First-principles data

With DFT (r2SCAN), we obtain for cubic IrPSr(201) surface [P2₁3, cubic] a surface formation energy of 1.2 J/m2.
Calculations on the (001) surface of Nb3MoO8 [Cm] with r²SCAN+U+rVV10 yield a surface formation energy of 1.0 J/m2.
With DFT-PBEsol, we obtain for tetragonal Ge₂MgTb₂(221) surface [P4/mbm, tetragonal] a surface formation energy of 1.4 J/m2.
Calculations on the (010) surface of Pd8Au2Hg [C2/m] with DFT (r2SCAN) yield a surface formation energy of 1.5 J/m2.
With DFT (r2SCAN), we obtain for hexagonal MoN₂Ti(101̄1) surface [P6̄m2, hexagonal] a surface formation energy of 1.8 J/m2.
With DFT (r2SCAN), we obtain for tetragonal Co₅Fe₁₁(102) surface [P4/mmm, tetragonal] a surface formation energy of 2.8 J/m2.
Calculations on the (010) surface of Ba2CaPd3O6 [Fmmm] with DFT (r2SCAN) (remark: may be polar) yield a surface formation energy of 1.4 J/m2.
Calculations on hexagonal Cs₂F₆FeNa(011̄2) surface with r²SCAN+U yield a surface formation energy of 0.3 J/m2.
Calculations on the (101) surface of SmFe6Ga6 [Immm] with DFT (r2SCAN) yield a surface formation energy of 1.6 J/m2.
Calculations on the (10-1) surface of Mg5VO6 [C2/m] with r²SCAN+U yield a surface formation energy of 1.1 J/m2.
With DFT (r2SCAN), we obtain for cubic Cu₃Pt(111) surface [Pm3̄m, cubic] a surface formation energy of 1.6 J/m2.
Calculations on trigonal Ir₂Pt(011̄1) surface [P3̄m1, trigonal] with r²SCAN+rVV10 yield a surface formation energy of 2.6 J/m2.
Calculations on tetragonal Mn₂Pd₃(110) surface [I4/mmm, tetragonal] with RPBE yield a surface formation energy of 1.4 J/m2.
Calculations on rhombohedral AsSe₃Tl₃(011̄2) surface [R3m, rhombohedral] with DFT (r2SCAN) yield a surface formation energy of 0.2 J/m2.
Calculations on eta-carbide CCo₂Mo₄(100) surface with DFT (r2SCAN) yield a surface formation energy of 3.3 J/m2.
With DFT (r2SCAN), we obtain for hexagonal Nd₂Ni₁₂P₇(0001) surface [P6̄, hexagonal] (NM calculation) a surface formation energy of 1.5 J/m2.